First-principles data

With MS2, we obtain for CSi$_{3}$Sn$_{4}$ [P3m1] a formation enthalpy of 0.70 eV per atom.
With PBE, we obtain for KO$_{3}$Ta [Pm$\bar{3}$m] ((001) in-plane biaxial strain of +1.6%, no out-of-plane cell relaxation) a strain-induced change in total energy of 9.535 meV atom⁻¹ and an average in-plane stress (σ$_{xx}$ + σ$_{yy}$)/2 (tensile > 0) of 7.116 GPa.